Simulation summary

Calculations on HfTiSe3 (P-31m, No. 162) with r2SCAN+rVV10 yield a formation energy of -1.4 eV per atom.
Calculations on Be4SnS4 (P3m1, No. 156) with r2SCAN+rVV10 yield a formation energy of -1.1 eV per atom.
Calculations on RuAs4 (P21/c, No. 14) (no spin) with r2SCAN+rVV10 yield a formation energy of -0.2 eV per atom.
With r2SCAN+rVV10, we obtain for Co2FeRuS5 (C2/m) a formation energy of -0.3 eV per atom.
Calculations on In2NbO3 (P6/mmm, No. 191) with r²SCAN yield a formation energy of -1.8 eV per atom.
Calculations on Co2PdBi (P4/nmm, No. 129) with r2SCAN+rVV10 yield a formation energy of 0.2 eV per atom.
Calculations on K4CdAsP (R3m, No. 160) with r²SCAN yield a formation energy of -0.5 eV per atom.
Calculations on Li2Mn2GeO5 (Cm, No. 8) with r²SCAN yield a formation energy of -2.0 eV per atom.
With r²SCAN, we obtain for SrRu2O4 (I41md, No. 109) (no spin) a formation energy of -1.6 eV per atom.
Calculations on FeZrF7 (C2/m) with r2SCAN+U+rVV10 yield a formation energy of -3.4 eV per atom.
With r²SCAN, we obtain for NiIn2 (Fm-3m, No. 225) a formation energy of -0.2 eV per atom.
With r²SCAN, we obtain for YMgFe2 (Pmma, No. 51) a formation energy of 0.0 eV per atom.